First-principles data

B4N3P (Cm) by LAK (remark: doubtful: it includes the strain energy of another functional's geometry) => formation energy -0.61 eV/atom